Computed values

Within r²SCAN+rVV10, copper(100) [Fm-3m] with a Ti4O5(101) [I4/m] overlayer, lattice match 3 is found to have an ideal work of separation (W_sep) of 2.80 J/m², a d_min (film–substrate) of 2.35 Å and a contact potential difference Φ(Ti4O5) − Φ(Cu) of -1.27 eV.

Within r²SCAN+rVV10 with HSE06 band edges, lanthanum oxyorthosilicate (010) [P21/c] contacted by technetium(0001) [P63/mmc] (remark: this method failed a lab check: a barrier's change between two metals on one substrate) is found to have an electron barrier height of 2.34 eV and a hole barrier height of 3.90 eV.

Lu4TlN3 in P63/mmc, #194 was studied in r²SCAN, where its B_0 equals 133 GPa.

palladium(001) on a titanium nitride (001) (rock salt type) substrate was studied in r²SCAN+rVV10, where its separation work equals 2.82 J/m², its W_ad (capped at 2γ_metal) equals 2.82 J/m², its Young–Dupré contact angle equals 70.0 ° and its interface distance d_int equals 2.09 Å.

ZnCoZr in Imma, #74 (partner: Ru(0001)) was studied in r²SCAN, where its W_adh with Ru(0001) (DFT, r²SCAN) equals 4.18 J/m².

Within r²SCAN+rVV10, P63/mmc PtSn(10-11) on P63/mmc MoTe2(0001) is found to have a d_min (film–substrate) of 2.57 Å and an interface dipole Δ of 0.505 eV.

Ba2ZrS4(110) [I4/mmm] grown on Cs2Se3(110) [Cmc21] was studied in r²SCAN+rVV10 with HSE06 band edges, where its valence band offset ΔE_v (positive if lower in Cs2Se3) equals -0.950 eV and its conduction band offset ΔE_c (positive if lower in Cs2Se3) equals -1.23 eV.

nickel(001) on a lanthanum oxide (0001) (A-type sesquioxide type) substrate was studied in r²SCAN+rVV10, where its interface distance d_int equals 1.70 Å.

Within r²SCAN+rVV10, Ibam V6Si5(011) on Pm-3m PrHg(110) is found to have an ideal work of separation (W_sep) of 2.31 J/m², a d_min (film–substrate) of 2.56 Å and a contact potential difference Φ(V6Si5) − Φ(PrHg) of 1.05 eV.

Within r²SCAN+rVV10, titanium cobalt antimonide (110) [F-43m] with an AlInAs2(100) [P-4m2] [zincblende (110)] overlayer is found to have an ideal work of separation (W_sep) of 2.34 J/m², a d_min (film–substrate) of 2.36 Å and an interface dipole Δ of 0.128 eV.

Within r²SCAN+rVV10, zinc diphosphide (001) [P43212] with an InGaAs2(001) [P-4m2] [zincblende (100)] overlayer is found to have an ideal work of separation (W_sep) of 0.581 J/m², a d_min (film–substrate) of 2.46 Å and an interface dipole Δ of -0.133 eV.

V6Si5(110) [Ibam] with a molybdenum(110) [Im-3m] overlayer was studied in r²SCAN+rVV10, where its ideal work of separation (W_sep) equals 4.77 J/m², its d_min (film–substrate) equals 2.35 Å and its contact potential difference Φ(Mo) − Φ(V6Si5) equals -0.296 eV.

Within r²SCAN+rVV10, rhodium(111) [Fm-3m] with a NdZn(111) [Pm-3m] overlayer is found to have an ideal work of separation (W_sep) of 3.78 J/m², a d_min (film–substrate) of 2.50 Å and a contact potential difference Φ(NdZn) − Φ(Rh) of -1.67 eV.

Within r²SCAN+rVV10, tellurium(10-10) [P3121] with a HgCdTe2(001) [P-4m2] [zincblende (100)] overlayer is found to have an ideal work of separation (W_sep) of 0.280 J/m², a d_min (film–substrate) of 3.41 Å and an interface dipole Δ of 0.136 eV.

ScPdSb(100) [F-43m] with a cadmium selenide (10-10) [P63mc] overlayer was studied in r²SCAN+rVV10, where its ideal work of separation (W_sep) equals 0.982 J/m², its d_min (film–substrate) equals 2.63 Å and its interface dipole Δ equals 0.734 eV.

calcium stannate (10-14) [R-3] with a silver chloride (110) [Fm-3m] overlayer, lattice match 3 was studied in r²SCAN+rVV10, where its ideal work of separation (W_sep) equals 1.06 J/m², its d_min (film–substrate) equals 2.20 Å and its interface dipole Δ equals -0.0970 eV.

Within r²SCAN+rVV10, Sr3Ti2O7(001) [I4/mmm] with a copper(100) [Fm-3m] overlayer (remark: this method failed a lab check: work of separation) is found to have an ideal work of separation (W_sep) of 0.908 J/m².

calcium metaantimonate (11-20) [P-31m] with a gallium nitride (10-10) [P63mc] overlayer, lattice match 2 was studied in r²SCAN+rVV10, where its ideal work of separation (W_sep) equals 2.71 J/m², its d_min (film–substrate) equals 1.91 Å and its interface dipole Δ equals -0.696 eV.

R-3m MoB2(10-11) on P3121 Te(10-10) was studied in r²SCAN+rVV10 (remark: this method failed a lab check: work of separation), where its ideal work of separation (W_sep) equals 2.41 J/m².

Within r²SCAN+rVV10 with HSE06 band edges, rubidium sulfide (111) [Fm-3m] grown on cuprous oxide (111) [Pn-3m] is found to have a valence band offset ΔE_v (positive if lower in Cu2O) of 0.454 eV and a conduction band offset ΔE_c (positive if lower in Cu2O) of 1.46 eV.

potassium bromide (100) [Fm-3m] grown on ErAuSn(100) [F-43m] was studied in r²SCAN+rVV10 with HSE06 band edges (remark: 4f levels left out), where its valence band offset ΔE_v (positive if lower in ErAuSn) equals -4.81 eV and its conduction band offset ΔE_c (positive if lower in ErAuSn) equals 0.677 eV.

Pt on CdSe(10-10) was studied in r²SCAN, where its interfacial energy equals 0.810 J/m².

indium nitride (10-10) [P63mc] with a SrMg2Sb2(10-11) [P-3m1] overlayer was studied in r²SCAN+rVV10, where its ideal work of separation (W_sep) equals 1.25 J/m², its d_min (film–substrate) equals 1.99 Å and its interface dipole Δ equals -0.981 eV.

dysprosium chloride (010) [Cmcm] grown on Sr4P2O(101) [I4/mmm] was studied in r²SCAN+rVV10 with HSE06 band edges (remark: 4f levels left out), where its valence band offset ΔE_v (positive if lower in Sr4P2O) equals -3.77 eV and its conduction band offset ΔE_c (positive if lower in Sr4P2O) equals -0.889 eV.

Within r²SCAN, ReTa on amorphous ZrO2 (remark: a learned potential made the glass) is found to have a workfunction of the detached gate metal of 4.04 eV and an unrelaxed work of adhesion of 3.57 J/m².

Within r²SCAN+rVV10, zirconium carbide (100) [Fm-3m] with a tin(110) [I41/amd] overlayer, lattice match 2 is found to have an ideal work of separation (W_sep) of 1.56 J/m², a d_min (film–substrate) of 2.27 Å and a contact potential difference Φ(Sn) − Φ(ZrC) of 0.345 eV.

Within r²SCAN+rVV10 with HSE06 band edges, hafnium disulfide (0001) [P-3m1] grown on indium monosulfide (101) [Pnnm] is found to have a valence band offset ΔE_v (positive if lower in InS) of -0.976 eV and a conduction band offset ΔE_c (positive if lower in InS) of -1.02 eV.

Within r²SCAN+rVV10, CuZn(110) on a Ga-terminated Ti2GaC(0001) (211 MAX type) substrate is found to have a separation work of 2.65 J/m², a W_ad (capped at 2γ_metal) of 2.65 J/m², a Young–Dupré contact angle of 50.3 ° and an interface distance d_int of 2.07 Å.

calcium cyanamide (11-20) [R-3m] grown on yttrium scandate (001) [Pnma] was studied in r²SCAN+rVV10 with HSE06 band edges, where its valence band offset ΔE_v (positive if lower in YScO3) equals 0.490 eV and its conduction band offset ΔE_c (positive if lower in YScO3) equals -0.959 eV.

Within r²SCAN+rVV10, tin(100) on a hafnium oxide (−111) (baddeleyite structure) substrate (remark: this method failed a lab check: a work of adhesion's change between two substrates) is found to have a separation work of 0.620 J/m², a W_ad (capped at 2γ_metal) of 0.620 J/m² and a Young–Dupré contact angle of 87.5 °.

Within r²SCAN+rVV10, CaMg2Sb2(0001) [P-3m1] with a diplatinum silicide (100) [I4/mmm] overlayer, lattice match 2 is found to have a d_min (film–substrate) of 2.60 Å and an interface dipole Δ of 1.93 eV.

ordered Mg0.75Zn0.25Te in P-43m, #215 was studied in r²SCAN, where its average volume per atom equals 32.5 Å3/atom.